First-principles data

Compound; Symmetry; Functional; Result
K₂BaMo₂O₈; #166; r2SCAN+SOC; "spin-orbit-induced spin splitting in the valence band 0.00 meV; valence-band spin-splitting strength αv 0.00 eV Å; spin splitting of the conduction band 0.00 meV; spin-splitting parameter α of the conduction band 0.00 eV Å"
Ra(PF6)2; P1; r2SCAN+SOC; "spin-orbit-induced spin splitting in the valence band 1 meV; spin splitting of the conduction band 0.00 meV"
Na2MoO2F4; P21/c; r2SCAN+SOC; "spin-orbit-induced spin splitting in the valence band 0.00 meV; valence-band spin-splitting strength αv 0.00 eV Å; spin splitting of the conduction band 0.00 meV; spin-splitting parameter α of the conduction band 0.00 eV Å"
LiPb2GaBr6; R3; r2SCAN+SOC; "spin-orbit-induced spin splitting in the valence band 14 meV; valence-band spin-splitting strength αv 0.11 eV Å; spin splitting of the conduction band 180 meV; spin-splitting parameter α of the conduction band 1.1 eV Å"
C₈H₂₂Al₂F₂N₂O₈P₂; #2; r2SCAN+SOC; "spin-orbit-induced spin splitting in the valence band 0.00 meV; valence-band spin-splitting strength αv 0.00 eV Å; spin splitting of the conduction band 0.00 meV; spin-splitting parameter α of the conduction band 0.00 eV Å"
K₂TeI₆; #14; r2SCAN+SOC; "spin-orbit-induced spin splitting in the valence band 0.00 meV; valence-band spin-splitting strength αv 0.00 eV Å; spin splitting of the conduction band 0.00 meV; spin-splitting parameter α of the conduction band 0.00 eV Å"
CsCF5; Amm2; r2SCAN+SOC; "spin-orbit-induced spin splitting in the valence band 94 meV; spin splitting of the conduction band 0.00 meV"
Na2MgI2Br2; Cmmm; r2SCAN+SOC; "spin-orbit-induced spin splitting in the valence band 0.00 meV; valence-band spin-splitting strength αv 0.00 eV Å; spin splitting of the conduction band 0.00 meV; spin-splitting parameter α of the conduction band 0.00 eV Å"
CaCuScTe₃; #63; r2SCAN+SOC; "spin-orbit-induced spin splitting in the valence band 0.00 meV; valence-band spin-splitting strength αv 0.00 eV Å; spin splitting of the conduction band 0.00 meV; spin-splitting parameter α of the conduction band 0.00 eV Å"
AlNbO₄; #216; r2SCAN+SOC; "spin-orbit-induced spin splitting in the valence band 0.00 meV; spin splitting of the conduction band 6 meV; spin-splitting parameter α of the conduction band 0.09 eV Å"
TaNbO4; I41md; r2SCAN+SOC; "spin-orbit-induced spin splitting in the valence band 17 meV; valence-band spin-splitting strength αv 0.19 eV Å; spin splitting of the conduction band 18 meV"
C₁₄H₁₄N₄O₇; #4; r2SCAN+SOC; "spin-orbit-induced spin splitting in the valence band 0.00 meV; spin splitting of the conduction band 0.00 meV"
RhBr₃; #12; r2SCAN+SOC; "spin-orbit-induced spin splitting in the valence band 0.00 meV; valence-band spin-splitting strength αv 0.00 eV Å; spin splitting of the conduction band 0.00 meV; spin-splitting parameter α of the conduction band 0.00 eV Å"
Rb₃KCaCl₆; #167; r2SCAN+SOC; "spin-orbit-induced spin splitting in the valence band 0.00 meV; valence-band spin-splitting strength αv 0.00 eV Å; spin splitting of the conduction band 0.00 meV; spin-splitting parameter α of the conduction band 0.00 eV Å"
Cu₆ZrWS₈; #216; r2SCAN+SOC; "spin-orbit-induced spin splitting in the valence band 0.00 meV; spin splitting of the conduction band 52 meV; spin-splitting parameter α of the conduction band 0.27 eV Å"
C₁₉H₁₃ClO; #7; r2SCAN+SOC; "spin-orbit-induced spin splitting in the valence band 0.00 meV; spin splitting of the conduction band 0.00 meV"